First-principles data

When Ag3TaTe4 in P-43m (temperature: 900, bands: hse06, carriers: electrons, doping: 19) is calculated with derived from AMSET without the carriers' screening of phonons (r2SCAN's bands fitted to HSE06's, with spin-orbit coupling), and from the phonons' Boltzmann equation (r2SCAN+rVV10), the peak n-type ZT at 900 K with the lattice thermal conductivity scaled from 300 K is 1.56.
We ran r2SCAN+rVV10 on a TlSn2Br5(101) slab in Pna2_1 (remark: perhaps lowered by a distortion) and found that its surface formation energy is 0.3 J/m².
When SiC4 in Pn-3m (temperature: 300) is calculated with Boltzmann equation in r2SCAN, the average κL at 300 K (BTE, r2SCAN) is 4.75 W/m-K, the lattice thermal conductivity along the least conductive direction at 300 K (BTE, r2SCAN) is 4.75 W/m-K, the max-to-min anisotropy ratio of the phonon thermal conductivity at 300 K from r²SCAN BTE calculations is 1.00, the average phonon linewidth-to-frequency ratio at 300 K from the Boltzmann transport equation with r2SCAN is 5.65 % and the relative coherence contribution to the lattice thermal conductivity at 300 K (BTE, r2SCAN) is 18.08 %.
We ran r2SCAN+rVV10 on RbAlTe2 in I4/mcm and found that its dn_avg/dP is 46.09 10⁻³ per GPa, its maximum stress-optic coefficient is 39.9 per TPa, its maximum acousto-optic figure of merit M2 for longitudinal waves is 80.66 10⁻¹⁵ s³/kg and its maximum Brillouin figure of merit n⁷p²/(ρv) is 1178.7 10⁻⁹ m² s/kg.